First-principles data

| crystal | space group | theory | total energy with respect to the P-3m1 configuration with 10% unlike-atom pairs [meV/atom] |
|---|---|---|---|
| hexagonal ZrNbCAs | P6$_{3}$mc, hexagonal | DFT-PBEsol | -1.881 |